Simulation summary

1. ZrHfN (Pmn21): MACE-MPA-0 (machine-learned potential) minimum optical phonon frequency ω_min at the Γ point (imaginary modes negative) 55.99 cm^-1
2. Mg2GeO2S2 (Cm), +2.4% biaxial strain in the (001) plane: PBEsol electron effective mass m* 0.27 mₑ